DFT results

Fe3Co2Ni (space group Cmmm), +3% uniaxial strain along [100], other dimensions held
functional: PET-OMat-S (machine-learned potential)
energy relative to the unstrained cell: 8.376 meV/atom
uniaxial stress, positive in tension: 7.651 GPa

InSbTe3, 2D sheet, biaxial in-plane strain ε = +0.8%
functional: PBEsol
remark: doubtful
electron affinity: 4.97 eV

L12 YPt3
functional: SevenNet-0 (machine-learned potential)
bulk modulus: 170 GPa

high-temperature clinoenstatite (MgSiO3) (space group C2/c), +1.5% biaxial strain in the (001) plane
functional: PET-OMat-S (machine-learned potential)
energy relative to the unstrained cell: 2.716 meV/atom
mean in-plane stress, positive in tension: 2.508 GPa